Computed values

- GeO8Rb2Se2 (R-3m): revTPSS effective mass of electrons 0.54 m_e
- AgAu3Bi2In2 (Fmmm): PET-MAD-S 1.6 (machine-learned potential) (remark: doubtful: it relaxed to a cell whose proportions differ from the given one's by over 8%) frequency of the highest optical mode at Γ in the computed cell 125.0 cm⁻¹, energy relative to the ordered Pmmm structure -38.03 meV per atom
- BaPdSi (P213): DFT-r2SCAN heat of formation -0.81 eV atom⁻¹
- CdCuO4Zn2 (P3m1): DFT-r2SCAN mean atomic volume 12.8 Å³/atom
- AlCu5Ni2 (C2/m): SCAN density of states within about 0.2 eV of the Fermi energy 0.387 states/eV per atom
- Br2Cl4CsMnRb (I-4m2): PBEsol+U magnetic moment 0.33 μB per atom
- Li4HgP2 (R-3m): MACE-MPA-0 (machine-learned potential) incompressibility 36 GPa
- Si4Ti3Zr2 (P21/c): DFT-PBEsol density of states within about 0.4 eV of the Fermi energy 0.619 states/eV per atom
- Ta2SnTe4 (Imm2): MS2 density of states within about 0.2 eV of the Fermi energy 0.335 states/eV per atom
- H6MoZn (R-3m): DFT-HSE06 calculated smallest valence-to-conduction band gap at the same k-point 1.429 eV
- CaO6TeZr (P312): DFT-PBEsol minimum optical phonon frequency ω_min at the Γ point (imaginary modes negative) 77.46 cm⁻¹, mean high-frequency relative permittivity 3.867, mean long-wavelength refractive index 1.966, linear birefringence (e-ray index minus o-ray index) -0.285
- AgIn3NiRh (Amm2), -2% biaxial strain in the (001) plane: SevenNet-0 (machine-learned potential) mean atomic volume 17.3 Å³/atom